Calculated properties

| Compound | Symmetry | System | Functional | Result |
|---|---|---|---|---|
| indium phosphide (InP) | F-43m | constant hydrostatic P = −2 GPa, (111)[11-2] shear, other σ_ij relaxed, stress and strain referenced to the state under P alone | r2SCAN | volume change (at 42% shear strain) -5.9 %; volume change (at 45.5% shear strain) -7.0 %; volume change (at 49% shear strain) -8.4 % |
| silicon (Si) | Fd-3m | ordered substitutional alloy with Mg occupying 1/16 of the Si sites, cell formula Si15Mg, SG F-43m, charge 0, shear plane (111), shear direction [11-2], other σ_ij = 0 | r2SCAN | volume change (at 1.4% shear strain) 0.0 %; volume change (at 3.5% shear strain) 0.0 %; volume change (at 7% shear strain) -0.1 %; volume change (at 10.5% shear strain) -0.4 %; volume change (at 14% shear strain) -0.7 %; volume change (at 17.5% shear strain) -1.2 % |
| AlN | P63mc | wurtzite structure, under a constant hydrostatic tension of 2 GPa, in tension along [0001], other stresses relaxed, stress and strain counted from the hydrostatic state | r2SCAN | volume change (at 1% tensile strain) 0.6 %; volume change (at 2.5% tensile strain) 1.7 %; volume change (at 5% tensile strain) 3.5 %; volume change (at 7.5% tensile strain) 5.5 %; volume change (at 10% tensile strain) 7.6 %; volume change (at 12.5% tensile strain) 9.8 % |
| C | Fd-3m | under a constant hydrostatic pressure of 8 GPa, in shear on (111) along [11-2], other stresses relaxed, stress and strain counted from the hydrostatic state | r2SCAN | volume change (at 21% shear strain) 1.0 %; volume change (at 24.5% shear strain) 1.1 %; volume change (at 28% shear strain) 1.4 %; volume change (at 31.5% shear strain) 1.7 %; volume change (at 32.6% shear strain) 1.9 %; volume change (at 33.2% shear strain) 2.0 % |